DFT results

formula & symmetry & method & result \\
\hline
MgRhAgIn & F-43m & r2SCAN & heat of formation -0.3 eV per atom \\
Mg$_2$MoNb$_2$O$_8$ & C2/c, monoclinic & r²SCAN+U shifted to the HSE06 gap & n at 589 nm along the indicatrix axis 23° from the crystallographic c axis 2.06; RI at 589 nm (along b) 2.39; n (λ = 589 nm, E at 22° to a) 2.14 \\
Fr$_2$RbCeCl$_6$ & Fm-3m & r²SCAN+U & μ_0M_s 0.029 T \\
Au$_3$Ga$_2$Y$_2$ & C2/m, monoclinic & r2SCAN & plasma frequency ω$_p$ 3.89 eV; root-mean-square Fermi velocity 5.07 ×10⁵ m/s; λ × ρ$_0$ 17.4 ×10⁻¹⁶ Ω m²; min. plasma freq. 2.34 eV; maximum plasma frequency 5.20 eV; figure of merit ρλ along the optimal transport axis 9.90 ×10⁻¹⁶ Ω m² \\
CaPd3F9 & Cc & r2SCAN & average Bader volume per Ca atom 11.8 Å^3; average Bader volume per Pd atom 15.9 Å^3; average Bader volume per F atom 13.9 Å^3 \\
τ-manganese aluminum & P4/mmm, tetragonal & r2SCAN & distance between the nearest manganese and aluminum atoms 2.66 Å \\
dihafnium silicide & I4/mcm, tetragonal & r2SCAN & real part of the relative permittivity at 633 nm 5.0; ε″(633 nm) 17 \\
Br$_8$H$_2$KRe & P-1, triclinic & HSE06 & theoretical minimum direct band gap 0.66 eV \\
Ge$_3$WY & P6$_3$/mmc, hexagonal & r2SCAN & ε$_2$ at 3 eV excluding the intraband (Drude) term 26; ε$_2$ at 5 eV excluding the intraband (Drude) term 10 \\
C$_8$H$_{19}$ClGaN & P-1, triclinic & r²SCAN+rVV10 & principal EFG component V$_{zz}$ at the N site -5.30 ×10²¹ V/m²; asymmetry parameter of the electric field gradient at N 0.86; N quadrupolar coupling constant C$_Q$ (absolute value) 2.62 MHz; highest zero-field quadrupole resonance frequency of the N nuclei 2.53 MHz; principal EFG component V$_{zz}$ at the Ga site -14.3 ×10²¹ V/m²; asymmetry parameter of the electric field gradient at Ga 0.21 \\
Pb$_2$Se$_4$Si & P2$_1$/c, monoclinic & r²SCAN+rVV10 & effective mass m$_n$* for electrons 25° away from [101] 0.27 mₑ; m$_e$*[010] 0.48 mₑ; effective mass m$_n$* for electrons 2° away from [10−1] 3.2 mₑ \\
KO$_4$Rb$_2$U & C2/m, monoclinic & HSE06 & highest U on-site moment magnitude within atom-centered spheres 0.84 μB \\
AlTi$_6$Zn$_5$ & Cmmm, orthorhombic & r2SCAN & ε$_2$ at 3 eV excluding the intraband (Drude) term 11; ε$_2$ at 5 eV excluding the intraband (Drude) term 3.8 \\
C$_{10}$H$_{18}$N$_2$NiO$_8$ & P2$_1$/c, monoclinic & r²SCAN+rVV10 & elastic constant C$_{11}$ 36.6 GPa; elastic constant C$_{12}$ 11.1 GPa; elastic constant C$_{13}$ 18.4 GPa; elastic constant C$_{22}$ 33.1 GPa; elastic constant C$_{23}$ 13.2 GPa; elastic constant C$_{33}$ 46.3 GPa \\
Sc2NiCu & P4/mmm & r2SCAN & volume-specific absorption cross-section σ$_{abs}$/V of a small sphere in H₂O (400–700 nm) 23 μm²/μm³; volume-specific absorption cross-section σ$_{abs}$/V of a small sphere in H₂O (700–1350 nm) 10 μm²/μm³ \\
RbKCdF$_4$ & I4mm & r2SCAN & ⟨q$_{Bader}$⟩(Rb) 0.90 e; ⟨q$_{Bader}$⟩(K) 0.90 e; ⟨q$_{Bader}$⟩(Cd) 1.47 e; ⟨q$_{Bader}$⟩(F) -0.82 e \\